Simulation summary

spinel nickel germanate, at 8 GPa by DFT-PBEsol -> magnetic moment 0.57 μB/atom
TiBiTe2 in P-6m2 by AM05+SOC -> magnetic moment 0.07 μB/atom